Simulation summary

SrIr2B2 (space group Fddd)
functional: r2SCAN
interband ε_2 at 0.5 eV: 19
interband ε_2 at 0.75 eV: 32
interband ε_2 at 1 eV: 18
interband ε_2 at 1.25 eV: 19
interband ε_2 at 1.5 eV: 16
interband ε_2 at 2 eV: 13

Zn8PdIr2 (space group Cmmm, orthorhombic)
functional: r2SCAN
interband ε_2 at 3 eV: 9.9
interband ε_2 at 5 eV: 7.2

Pd2CaP2 (space group P4/mmm, tetragonal)
functional: r2SCAN
interband ε_2 at 0.5 eV: 50
interband ε_2 at 0.75 eV: 44
interband ε_2 at 1 eV: 17
interband ε_2 at 1.25 eV: 12
interband ε_2 at 1.5 eV: 11
interband ε_2 at 2 eV: 9.8

Pd12MgLa3 (space group P4/mmm, tetragonal)
functional: r2SCAN
interband ε_2 at 3 eV: 18
interband ε_2 at 5 eV: 10